Simulation summary

ZrCoNiSi<sub>2</sub> (zirconium cobalt nickel silicide) [I-4m2] by DFT (PBEsol) -> net magnetic moment μ 0.11 μ_B/atom
intermetallic Co<sub>3</sub>Fe [Pm-3m] by SCAN -> net magnetic moment μ 2.04 μ_B/atom
BiNiTiO<sub>5</sub> (bismuth nickel titanium oxide) [P-1] by r2SCAN meta-GGA -> net magnetic moment μ 0.12 μ_B/atom
CrVP2 [P-3m1], on the lattice of CrVAs2 by DFT (PBE) -> net magnetic moment μ 0.89 μ_B/atom
CaMnS3 [P63mc] by r2SCAN meta-GGA -> net magnetic moment μ 0.60 μ_B/atom
intermetallic Mn<sub>2</sub>Fe<sub>2</sub>PtNi<sub>3</sub> [Amm2], uniaxially strained by +0.5% along [100] by DFT (PBEsol) -> net magnetic moment μ 1.75 μ_B/atom
CdCoF<sub>4</sub> (cadmium cobalt fluoride) [Cmmm] by PBE+U -> net magnetic moment μ 0.50 μ_B/atom
BaCrO<sub>3</sub> (barium chromium oxide) [P-3m1] by PBE+U -> net magnetic moment μ 0.20 μ_B/atom
VF3 [R-3c] by DFT-LDA -> net magnetic moment μ 0.50 μ_B/atom
TiFeH2 [Cmmm], -2.4% biaxial strain in the (001) plane, other dimensions held by DFT (PBE) -> net magnetic moment μ 0.00 μ_B/atom
intermetallic RhCo<sub>4</sub>Ni [P3m1] by BLYP -> net magnetic moment μ 1.28 μ_B/atom
CrTiCN [Cm], uniaxially strained by +3.6% along [010] by revPBE -> net magnetic moment μ 0.00 μ_B/atom
DyScTe2 [R-3m] by SCAN -> net magnetic moment μ 1.08 μ_B/atom
intermetallic MnFe<sub>2</sub>Al [I4/mmm], +1.5% biaxial (100) strain at constant perpendicular cell length by DFT (PBE) -> net magnetic moment μ 0.00 μ_B/atom [expt.: unstrained MnFe2Al (L21): saturation moment per atom = 0.395 μB (spontaneous magnetisation at 4.2 or 5 K)]
ZrCoSb (zirconium cobalt antimonide) [F-43m], same cell size and shape as ZrCoBi by r2SCAN meta-GGA -> net magnetic moment μ 0.00 μ_B/atom
intermetallic NiAg [R-3m] by rev-vdW-DF2 -> net magnetic moment μ 0.13 μ_B/atom
CrVO<sub>3</sub> (chromium vanadium oxide) [R32] by WC -> net magnetic moment μ 0.00 μ_B/atom
Sr4TiV2O10 [I4/mmm] by PBE+U -> net magnetic moment μ 0.12 μ_B/atom
MnS<sub>2</sub> (manganese sulfide) [Pa-3], AFM, alternating (111) planes by DFT-LDA -> net magnetic moment μ 0.00 μ_B/atom
weberite-type Na<sub>2</sub>NiAlF<sub>7</sub> by HSE06 hybrid DFT -> net magnetic moment μ 0.18 μ_B/atom [expt.: saturation moment per atom = 0.0136 μB (spontaneous moment, extrapolated to 0 K, magnetisation)]
La<sub>2</sub>CoSiO<sub>6</sub> [P4/mmm], same cell size and shape as La<sub>2</sub>CoTiO<sub>6</sub> by DFT (PBEsol) (remark: doubtful) -> net magnetic moment μ 0.17 μ_B/atom
hexagonal MnNiGe [P63/mmc], -3% biaxial strain in the (0001) plane, other dimensions held by DFT (PBE) -> net magnetic moment μ 0.87 μ_B/atom
Lu<sub>3</sub>Mn<sub>2</sub>Pb<sub>2</sub>Ge (lutetium manganese lead germanide) [Cmcm] by DFT (PBE) -> net magnetic moment μ 0.00 μ_B/atom
intermetallic CoPt<sub>2</sub>Cu [P2/m] by DFT (PBEsol) -> net magnetic moment μ 0.56 μ_B/atom
Pb<sub>2</sub>TiRuO<sub>6</sub> (lead titanium ruthenium oxide) [I4/m], uniaxially strained by -0.8% along [001] by r2SCAN meta-GGA -> net magnetic moment μ 0.20 μ_B/atom
intermetallic CoAg<sub>2</sub>Cu [P-6m2] by r2SCAN meta-GGA -> net magnetic moment μ 0.51 μ_B/atom
MnFeCoNi5 [Pmm2] by BLYP -> net magnetic moment μ 1.28 μ_B/atom
TiVO4 [I-4m2], on the lattice of TiNbO4 by DFT (PBE) -> net magnetic moment μ 0.17 μ_B/atom
CrZr<sub>2</sub>N<sub>3</sub> (chromium zirconium nitride) [I4/mmm] by DFT (PBE) -> net magnetic moment μ 0.44 μ_B/atom
CdNi<sub>2</sub>O<sub>4</sub> (cadmium nickel oxide) [Fd-3m], moments aligned ferromagnetically by r2SCAN meta-GGA -> net magnetic moment μ 0.29 μ_B/atom
intermetallic Co<sub>2</sub>PtPd<sub>2</sub>Ni<sub>3</sub> [Pmm2] by DFT (PBEsol) -> net magnetic moment μ 0.88 μ_B/atom
intermetallic SrCo<sub>9</sub>Sn<sub>2</sub> [P4/mbm] by DFT (PBE) -> net magnetic moment μ 1.02 μ_B/atom